First-principles data

gaseous YHCl2, name: dichlorohydridoyttrium | ωB97M-V//ωB97X-D3(BJ) | positive-ion energy change on relaxing from the neutral's geometry -0.73 eV | ΔE for anion relaxation from the neutral equilibrium structure -0.12 eV
gaseous RhCl(CO)2, name: dicarbonylchlororhodium | ωB97M-V//ωB97X-D3(BJ) | positive-ion energy change on relaxing from the neutral's geometry -0.30 eV | ΔE for anion relaxation from the neutral equilibrium structure -0.44 eV
gaseous Ta(NMe2)5, name: pentakis(dimethylamido)tantalum (PDMAT) | ωB97M-V//ωB97X-D3(BJ) | positive-ion energy change on relaxing from the neutral's geometry -0.85 eV
gaseous HNiPr2, name: diisopropylamine | ωB97M-V//ωB97X-D3(BJ) | positive-ion energy change on relaxing from the neutral's geometry -0.66 eV